Computed values

HSEsol gives ZrNbTi2V2Ru2 (P-4m2) a net spin moment of 0.00 μB/atom. DD-RSH-CAM gives Bi2LaGaO6 (No. 146) (constrained to the Bi2LaAlO6 lattice) a theoretical smallest direct gap of 4.672 eV and a median optical transition energy of 8.212 eV. DFT (LDA) predicts that V3Cr3Ge2 (No. 155) (remark: doubtful: it includes the strain energy of another functional's geometry) has a formation energy of -0.32 eV atom⁻¹. DFT (r2SCAN) predicts that NiIn2O4 spinel (spin polarisation off) has an electronic DOS in a window of about ±0.4 eV centered on the Fermi energy of 0.923 states/eV per atom and a total energy relative to the FM-initialised calculation of 1088 meV per Ni atom. hybrid DFT (HSE06) predicts that La2AgSi (No. 225) (remark: without LO-TO splitting) has a highest phonon wavenumber at q = 0 (without LO–TO splitting) of 182 1/cm. BEEF-vdW predicts that Tl2Ni3Se4 (Fmmm) (+3.6% shear strain between [010] and [100]) has a ΔE vs. the undeformed cell of 1.097 meV per atom and a shear stress of 0.423 GPa. DFT-PBEsol gives Fe4CoPdMn2 (No. 139) (remark: doubtful) a D_calc of 9.362 g/cm3, an avg. NN distance r_NN of 2.458 Å, a lattice parameter along the a axis of 3.525 Å, a c of 14.23 Å and an average nearest-neighbor distance at the 12-coordinate Mn site of 2.463 Å. SevenNet-l3i5 (machine-learned potential) gives Fe3TlCd2 (No. 123) a B_0 of 131 GPa.